formula & case & functional & remark & min of the two reacting H-O distances at the TS [angstrom] & longer active H-O distance in the transition state [angstrom] & min of the two reacting Al-O distances at the TS [angstrom] & longer active Al-O distance in the transition state [angstrom] \\
\hline
amorphous SiO$_{2}$ with 4.1 OH/nm² & reaction O-H* + AlMe2(OiPr) → O-AlMe2* + iPrOH (AlMe2(OiPr) = isopropoxodimethylaluminium) at a full inhibitor layer of acetic acid (bound by AcOH + OH* → C2H3O2* + H2O; 3.4 per nm²), 1.45 nm² cell & r2SCAN+rVV10 & one patch of a glass that a learned potential made; the slab has a lower form & 0.99 & 1.70 & 1.91 & 2.54 \\